RPBE//rev-vdW-DF2 gives the surface reaction BH_ad → B_ad + H_ad on Ir(211) in the presence of 14.6 preadsorbed F per nm² (surface cell area 1.09 nm²) (remark: the layer rearranges into a higher form than its reference, and a lower one may exist; the layer has a lower arrangement that the search missed; the layer rearranges into a lower form than its reference; the top lies below the separated reactants or products) an activation barrier relative to the adsorbed reactant of 0.07 eV.
optB88-vdW//rev-vdW-DF2 gives the reaction Ni(iPr-dad)* → Ni(CH3CH(CH3)NCHCHNC(CH3)CH3)* + H* on Ni/Si-terminated NiSi(111) (iPr-dad: 1,4-diisopropyl-1,4-diazabutadiene) (remark: the same calculation in rev-vdW-DF2 missed its lab check; the barrier may be far too high, as the path may not begin at the reactant's lowest pose) an activation barrier relative to the adsorbed reactant of 0.96 eV.